[DFT-r2SCAN] CuAg₂PO₄ (space group P1): square of the largest thickness-shear coupling factor k = 10.8 %, maximum effective transverse piezoelectric coefficient e31,f = 0.87 C/m², (e31,f²/ε)_max = 7.9 GPa
[r2SCAN+rVV10 and r2SCAN] SrGe₃Se₄ (space group Pm): square of the largest thickness-shear coupling factor k = 4.1 %, maximum effective transverse piezoelectric coefficient e31,f = 0.62 C/m², (e31,f²/ε)_max = 1.7 GPa
[r2SCAN+rVV10 and r2SCAN] TiBa₄P₄ (space group P4̄3n): square of the largest thickness-shear coupling factor k = 0.6 %, maximum effective transverse piezoelectric coefficient e31,f = 0.17 C/m², (e31,f²/ε)_max = 0.18 GPa
[r2SCAN+U and HSE06] Cr₂FeSeS₃ (space group Cm): square of the largest thickness-shear coupling factor k = 0.5 %, maximum effective transverse piezoelectric coefficient e31,f = 0.19 C/m², (e31,f²/ε)_max = 0.27 GPa
[r2SCAN and HSE06] Cr₄MnMgSe₈ (space group F4̄3m): square of the largest thickness-shear coupling factor k = 0.3 %, maximum effective transverse piezoelectric coefficient e31,f = 0.10 C/m², (e31,f²/ε)_max = 0.11 GPa
[r2SCAN and HSE06] GaMoSbO6 (space group P42nm): square of the largest thickness-shear coupling factor k = 0.0 %, maximum effective transverse piezoelectric coefficient e31,f = 0.03 C/m², (e31,f²/ε)_max = 0.01 GPa
[DFT-r2SCAN] Ag₂Ba₂TeSF₂ (space group P4mm): square of the largest thickness-shear coupling factor k = 0.1 %, maximum effective transverse piezoelectric coefficient e31,f = 0.07 C/m², (e31,f²/ε)_max = 0.04 GPa
[DFT-r2SCAN] gallium monoxide (space group Imm2): square of the largest thickness-shear coupling factor k = 4.6 %, maximum effective transverse piezoelectric coefficient e31,f = 0.49 C/m², (e31,f²/ε)_max = 3.8 GPa
[DFT-r2SCAN] ZnHfN2 (space group I-42d): square of the largest thickness-shear coupling factor k = 0.2 %, maximum effective transverse piezoelectric coefficient e31,f = 0.13 C/m², (e31,f²/ε)_max = 0.16 GPa
[DFT-r2SCAN] CdMgS₂ (space group R3m): square of the largest thickness-shear coupling factor k = 4.6 %, maximum effective transverse piezoelectric coefficient e31,f = 0.33 C/m², (e31,f²/ε)_max = 1.6 GPa
[DFT-r2SCAN] Ti₂Zn₂CaO₇ (space group Imm2): square of the largest thickness-shear coupling factor k = 8.7 %, maximum effective transverse piezoelectric coefficient e31,f = 0.88 C/m², (e31,f²/ε)_max = 6.9 GPa
[r2SCAN+rVV10 and r2SCAN] As₂P (space group Cm): square of the largest thickness-shear coupling factor k = 0.7 %, maximum effective transverse piezoelectric coefficient e31,f = 0.24 C/m², (e31,f²/ε)_max = 0.5 GPa
[DFT-r2SCAN] Ga₃Li₄Si₃O₁₂Br sodalite: square of the largest thickness-shear coupling factor k = 1.5 %, maximum effective transverse piezoelectric coefficient e31,f = 0.17 C/m², (e31,f²/ε)_max = 0.62 GPa
[r2SCAN+rVV10 and r2SCAN] LaInTe2 (space group Amm2): square of the largest thickness-shear coupling factor k = 8.0 %, maximum effective transverse piezoelectric coefficient e31,f = 1.33 C/m², (e31,f²/ε)_max = 4.6 GPa
[r2SCAN and HSE06] RuSbO₄ (space group I4₁md): square of the largest thickness-shear coupling factor k = 0.1 %, maximum effective transverse piezoelectric coefficient e31,f = 0.18 C/m², (e31,f²/ε)_max = 0.32 GPa
[r2SCAN+U and HSE06] VGaMgO₄ (space group P4₁22): square of the largest thickness-shear coupling factor k = 0.0 %, maximum effective transverse piezoelectric coefficient e31,f = 0.01 C/m², (e31,f²/ε)_max = 0 GPa
[DFT-r2SCAN] Be₂K₂Si₆O₁₅ (space group Cmc2₁): square of the largest thickness-shear coupling factor k = 2.4 %, maximum effective transverse piezoelectric coefficient e31,f = 0.30 C/m², (e31,f²/ε)_max = 1.8 GPa
[r2SCAN+rVV10 and r2SCAN] In₂ZnSe₂S₂ (space group P1): square of the largest thickness-shear coupling factor k = 2.9 %, maximum effective transverse piezoelectric coefficient e31,f = 0.29 C/m², (e31,f²/ε)_max = 0.97 GPa
[DFT-r2SCAN] BPSe₄ (space group I4̄): square of the largest thickness-shear coupling factor k = 0.4 %, maximum effective transverse piezoelectric coefficient e31,f = 0.11 C/m², (e31,f²/ε)_max = 0.16 GPa
[DFT-r2SCAN] Ge₂ON₂ (space group Cmc2₁): square of the largest thickness-shear coupling factor k = 3.4 %, maximum effective transverse piezoelectric coefficient e31,f = 0.45 C/m², (e31,f²/ε)_max = 3.4 GPa
[DFT-r2SCAN] CuGaCl4 (space group P-42c): square of the largest thickness-shear coupling factor k = 1.8 %, maximum effective transverse piezoelectric coefficient e31,f = 0.09 C/m², (e31,f²/ε)_max = 0.17 GPa
[DFT-r2SCAN] stannite-type HgCu₂GeS₄: square of the largest thickness-shear coupling factor k = 4.3 %, maximum effective transverse piezoelectric coefficient e31,f = 0.50 C/m², (e31,f²/ε)_max = 1.8 GPa
[r2SCAN+rVV10 and r2SCAN] CdAlAsSe (space group R3m): square of the largest thickness-shear coupling factor k = 0.5 %, maximum effective transverse piezoelectric coefficient e31,f = 0.12 C/m², (e31,f²/ε)_max = 0.2 GPa
[r2SCAN+rVV10 and r2SCAN] AgGaP2S6 (space group C2): square of the largest thickness-shear coupling factor k = 0.1 %, maximum effective transverse piezoelectric coefficient e31,f = 0.12 C/m², (e31,f²/ε)_max = 0.09 GPa
[DFT-r2SCAN] ZnBiO₃ (space group R3): square of the largest thickness-shear coupling factor k = 5.4 %, maximum effective transverse piezoelectric coefficient e31,f = 1.12 C/m², (e31,f²/ε)_max = 5.6 GPa
[r2SCAN+rVV10 and r2SCAN] Cd₃MgTe₄ (space group I4̄2m): square of the largest thickness-shear coupling factor k = 0.7 %, maximum effective transverse piezoelectric coefficient e31,f = 0.12 C/m², (e31,f²/ε)_max = 0.2 GPa
[r2SCAN+rVV10 and PBEsol+U] In₂FeTeSe₃ (space group P1): square of the largest thickness-shear coupling factor k = 1.1 %, maximum effective transverse piezoelectric coefficient e31,f = 0.20 C/m², (e31,f²/ε)_max = 0.35 GPa
[r2SCAN+rVV10 and r2SCAN] Cd₃HgSe₄ (space group Pmn2₁): square of the largest thickness-shear coupling factor k = 3.0 %, maximum effective transverse piezoelectric coefficient e31,f = 0.37 C/m², (e31,f²/ε)_max = 1.2 GPa
[DFT-r2SCAN] NiTiGe half-Heusler: square of the largest thickness-shear coupling factor k = 0.1 %, maximum effective transverse piezoelectric coefficient e31,f = 0.12 C/m², (e31,f²/ε)_max = 0.06 GPa
[r2SCAN and HSE06] gadolinium pyrogermanate (space group P4₁2₁2): square of the largest thickness-shear coupling factor k = 0.0 %, maximum effective transverse piezoelectric coefficient e31,f = 0.07 C/m², (e31,f²/ε)_max = 0.05 GPa
[r2SCAN+rVV10 and r2SCAN] Ga3AsTeSe2 (space group Cm): square of the largest thickness-shear coupling factor k = 0.9 %, maximum effective transverse piezoelectric coefficient e31,f = 0.17 C/m², (e31,f²/ε)_max = 0.28 GPa
[r2SCAN+rVV10 and r2SCAN] Sr₃Ba₃As₄P₂ (space group P6̄2m): square of the largest thickness-shear coupling factor k = 0.2 %, maximum effective transverse piezoelectric coefficient e31,f = 0.08 C/m², (e31,f²/ε)_max = 0.07 GPa